First-principles data

When the $\mathrm{O_{i}}$ defect in β-Si$_{3}$N$_{4}$ (charge +1, spin 1/2, about C1 symmetry, nucleus: Si with 4 N at 1.69 to 1.80 Å, 1.8 Å from the atom with the most spin, the lower in isotropic coupling's size of 2 such) is calculated with HSE, the local spin population from Voronoi analysis is 0.005 electrons, the s-orbital spin population in the atom's PAW sphere is -0.002 electrons, the site-projected net spin of p character (PAW sphere) is -0.005 electrons and the d-projected spin magnetization within the atom's PAW sphere is 0.005 electrons.

We ran r2SCAN on HSE06 geometries on the $\mathrm{S_{Si}}$–$\mathrm{O_{i}}$ pair in Si (charge +1, spin 1/2, about C1 symmetry, nucleus: Si with 3 Si at 2.31 to 2.32 Å, with the most spin) and found that its local spin population from Voronoi analysis is 0.450 electrons.

We ran DD-PBE0 on HSE06 geometries on interstitial H next to interstitial O in monoclinic HfO2 (space group P21/c) (charge 0, spin 1/2, about C1 symmetry, nucleus: Hf with 7 O at 2.04 to 2.24 Å, 4.32 Å from the atom with the most spin) (remark: this charge is never the stable one) and found that its local spin population from Voronoi analysis is 0.003 electrons.

When interstitial Si in zinc-blende SiGe (space group F-43m) (an ordered alloy, charge -1, spin 1/2, about C1 symmetry, nucleus: Si with 4 Ge at 2.38 to 2.40 Å, 5.17 Å from the atom with the most spin, the higher in isotropic coupling's size of 2 such) is calculated with HSE (remark: the state is in doubt; probably depends on the cell's size), the local spin population from Voronoi analysis is 0.011 electrons, the s-orbital spin population in the atom's PAW sphere is 0.004 electrons and the site-projected net spin of p character (PAW sphere) is 0.002 electrons.

When Mn on Si's site in 4H-SiC (space group P63mc) (4H polytype, charge -2, spin 5/2, on the hexagonal site of Si, about C3v symmetry, nucleus: Mn with 4 C at 2.06 to 2.07 Å, part of the defect and with the most spin) is calculated with r2SCAN on HSE06 geometries, the local spin population from Voronoi analysis is 4.185 electrons.

We ran HSE on the $\mathrm{P_{Si}}$–$\mathrm{F_{i}}$ pair in α-quartz SiO$_{2}$ (space group P3$_{2}$21, trigonal) (charge +1, spin 1/2, about C1 symmetry, nucleus: Si with 4 O at 1.62 to 1.88 Å and 1 F at 1.64 Å, 1.88 Å from the atom with the most spin) (remark: HSE06, which gave the structure, may spread the hole too far) and found that its local spin population from Voronoi analysis is -0.011 electrons, its s-orbital spin population in the atom's PAW sphere is -0.002 electrons, its site-projected net spin of p character (PAW sphere) is -0.005 electrons and its d-projected spin magnetization within the atom's PAW sphere is -0.004 electrons.